Computed values

Crystal; Case; Method; Remark; Shortest bond from adsorbate Cl to surface B [Å]
Cl* on Mo(321) with 23.4 pre-adsorbed B* per nm²; supercell area of 1.11 nm²; rev-vdW-DF2; "the surface itself rearranges; the layer rearranges into a lower form than its reference"; 1.76